In2O3 (space group Ia-3) with 6.25% of the In atoms replaced by Sb (1.9×10²¹ cm⁻³), periodic neutral impurity centers, 6 O in the first coordination shell, pristine r2SCAN lattice vectors, non-SOC calculation by TASK on r2SCAN geometries (remark: not checked against measurements; the conduction band edge is ill-defined) -> shift on doping of the lowest level into which the conduction band edge splits -0.936 eV, spectral weight of the lowest level into which the conduction band edge splits 64 %, shift on doping of the second-lowest level into which the conduction band edge splits 1.145 eV, spectral weight of the second-lowest level into which the conduction band edge splits 34 %
Bi-doped 4H-SiC (P6₃mc, 1.3×10²¹ cm⁻³, 2.78% of C sites substituted), periodically repeated neutral dopants, h site coordinated by 4 Si, r2SCAN lattice constants of the pristine host, site symmetry 3m, no SOC by HSE06 on r2SCAN geometries (remark: not checked against measurements; another form is close in energy, and other methods may prefer it; dopant states pin the Fermi level, so the carrier count is an estimate) -> shift on doping of the lowest level into which the conduction band edge splits (majority spin) -0.418 eV, spectral weight of the lowest level into which the conduction band edge splits (majority spin) 53 %, shift on doping of the second-lowest level into which the conduction band edge splits (majority spin) -0.034 eV, spectral weight of the second-lowest level into which the conduction band edge splits (majority spin) 36 %
Al-doped 4H-SiC (P6₃mc, 3.0×10²¹ cm⁻³, 6.25% of Si sites substituted), periodically repeated neutral dopants, h site coordinated by 4 C, r2SCAN lattice constants of the pristine host, site symmetry 3m, no SOC by LAK on r2SCAN geometries (remark: not checked against measurements; another form is close in energy, and other methods may prefer it) -> shift on doping of the lowest level into which the conduction band edge splits 0.081 eV, spectral weight of the lowest level into which the conduction band edge splits 79 %, shift on doping of the second-lowest level into which the conduction band edge splits 0.312 eV, spectral weight of the second-lowest level into which the conduction band edge splits 15 %
heavily thallium-doped germanium (Fd-3m, 3.12% of sites substituted, 1.4×10²¹ cm⁻³), periodically repeated neutral dopants, lattice constants fixed at the undoped r2SCAN values, no SOC, L-point conduction band edge by TASK on r2SCAN geometries (remark: not checked against measurements) -> shift on doping of the lowest level into which the conduction band edge splits 0.049 eV, spectral weight of the lowest level into which the conduction band edge splits 71 %, shift on doping of the second-lowest level into which the conduction band edge splits 0.286 eV, spectral weight of the second-lowest level into which the conduction band edge splits 21 %
InAs (space group F-43m) doped with 6.6×10²⁰ cm⁻³ Si occupying 3.7% of the In sublattice, periodic dopant array, charge state q = 0, cell fixed to the undoped r2SCAN+rVV10 lattice, no SOC by r²SCAN (remark: not checked against measurements) -> shift on doping of the lowest level into which the conduction band edge splits -0.165 eV, spectral weight of the lowest level into which the conduction band edge splits 91 %, shift on doping of the second-lowest level into which the conduction band edge splits 0.858 eV, spectral weight of the second-lowest level into which the conduction band edge splits 7 %
P-substituted 4H-SiC (P63mc, dopant concentration 7.6×10²⁰ cm⁻³, 1.56% of C positions), periodically repeated neutral dopants, h site coordinated by 4 Si, r2SCAN lattice constants of the pristine host, site symmetry 3m, no SOC by TASK on r2SCAN geometries (remark: not checked against measurements; another form is close in energy, and other methods may prefer it) -> shift on doping of the lowest level into which the conduction band edge splits -0.244 eV, spectral weight of the lowest level into which the conduction band edge splits 30 %, shift on doping of the second-lowest level into which the conduction band edge splits -0.038 eV, spectral weight of the second-lowest level into which the conduction band edge splits 66 %
GaAs (space group F-43m) doped with 6.9×10²⁰ cm⁻³ Si occupying 3.12% of the Ga sublattice, periodic charge-neutral doping, pristine r2SCAN lattice constants, SOC not included by r²SCAN (remark: not checked against measurements) -> shift on doping of the lowest level into which the conduction band edge splits -0.108 eV, spectral weight of the lowest level into which the conduction band edge splits 91 %, shift on doping of the second-lowest level into which the conduction band edge splits 0.265 eV, spectral weight of the second-lowest level into which the conduction band edge splits 8 %
c-Ge (Fd-3m) at a substitutional P doping level of 2.0×10²⁰ cm⁻³ (atomic fraction 0.463%), periodically repeated neutral dopants, lattice constants fixed at the undoped r2SCAN values, no SOC, L-point conduction band edge by r²SCAN (remark: not checked against measurements) -> shift on doping of the lowest level into which the conduction band edge splits -0.084 eV, spectral weight of the lowest level into which the conduction band edge splits 24 %, shift on doping of the second-lowest level into which the conduction band edge splits -0.022 eV, spectral weight of the second-lowest level into which the conduction band edge splits 74 %
SiGe (F-43m) with N on 3.7% of the Ge sites (8.7×10²⁰ cm⁻³), ordered alloy, periodic array of neutral dopants, at the undoped r2SCAN lattice, site symmetry 3m, no spin-orbit coupling by HSE06 on r2SCAN geometries (remark: not checked against measurements; another form is close in energy, and other methods may prefer it) -> shift on doping of the lowest level into which the conduction band edge splits (majority spin) -0.128 eV, spectral weight of the lowest level into which the conduction band edge splits (majority spin) 56 %, shift on doping of the second-lowest level into which the conduction band edge splits (majority spin) 0.228 eV, spectral weight of the second-lowest level into which the conduction band edge splits (majority spin) 31 %
InAs (space group F-43m) doped with 2.8×10²⁰ cm⁻³ C occupying 1.56% of the In sublattice, periodic dopant array, charge state q = 0, cell fixed to the undoped r2SCAN+rVV10 lattice, no SOC by r²SCAN (remark: not checked against measurements; its carriers are neither clearly free nor bound; the conduction band edge is ill-defined) -> shift on doping of the lowest level into which the conduction band edge splits -0.284 eV, spectral weight of the lowest level into which the conduction band edge splits 70 %, shift on doping of the second-lowest level into which the conduction band edge splits 0.554 eV, spectral weight of the second-lowest level into which the conduction band edge splits 27 %
c-Ge (Fd-3m) at a substitutional Al doping level of 6.8×10²⁰ cm⁻³ (atomic fraction 1.56%), periodically repeated neutral dopants, lattice constants fixed at the undoped r2SCAN values, no SOC, L-point conduction band edge by HSE06 on r2SCAN geometries (remark: not checked against measurements) -> shift on doping of the lowest level into which the conduction band edge splits -0.011 eV, spectral weight of the lowest level into which the conduction band edge splits 7 %, shift on doping of the second-lowest level into which the conduction band edge splits 0.031 eV, spectral weight of the second-lowest level into which the conduction band edge splits 74 %, shift on doping of the third-lowest level into which the conduction band edge splits 0.242 eV, spectral weight of the third-lowest level into which the conduction band edge splits 15 %
Si (Fd-3m) with Bi on 3.12% of the Si sites (1.5×10²¹ cm⁻³), periodic array of neutral dopants, at the undoped r2SCAN lattice, no spin-orbit coupling by r²SCAN (remark: not checked against measurements) -> shift on doping of the lowest level into which the conduction band edge splits -0.160 eV, spectral weight of the lowest level into which the conduction band edge splits 85 %, shift on doping of the second-lowest level into which the conduction band edge splits 0.323 eV, spectral weight of the second-lowest level into which the conduction band edge splits 11 %